Simulation summary

La<sub>3</sub>Au<sub>3</sub>Sb<sub>4</sub>(1 0 0) surface (I-43d, No. 220), half a plane of La<sub>2</sub>Au<sub>2</sub> termination above 2 Sb, from the bulk band edges by HSE06 -> electron affinity (EA) 3.43 eV
Ba<sub>2</sub>ZnGe<sub>2</sub>OS<sub>6</sub>(1 1 0) surface (P-42<sub>1</sub>m, No. 113), half a plane of Zn termination above 2 S, from the bulk band edges by r²SCAN -> electron affinity (EA) 3.34 eV
K2NdP2S7 (P21/c), (10-3) surface, ending in half a plane of S over half a plane of K4S8, half a plane of S and P, from the bulk band edges by HSE06 (remark: 4f levels left out) -> electron affinity (EA) 2.84 eV
cotunnite-type barium bromide chloride(0 0 1) surface, Cl termination above Ba, from the bulk band edges by HSE06 -> electron affinity (EA) 0.96 eV
calcium tungstate(0 0 1) surface (P2/c, No. 13), O termination above O, from the bulk band edges by HSE06 -> electron affinity (EA) 3.58 eV
Ba(N<sub>3</sub>)Cl(0 1 1) surface (P2<sub>1</sub>/m, No. 11), 3 N termination above Cl, from the bulk band edges by r²SCAN -> electron affinity (EA) 2.22 eV
BaYAgSe3 (P21/m), (001) surface, ending in Se over YSe, from the bulk band edges by HSE06 -> electron affinity (EA) 3.77 eV
ordered Sc<sub>0.25</sub>Ga<sub>0.75</sub>N(0 1 0) surface (Cm, No. 8), ScGa<sub>3</sub>N<sub>4</sub> termination above ScGa<sub>3</sub>N<sub>4</sub>, from the bulk band edges by HSE06 -> electron affinity (EA) 2.33 eV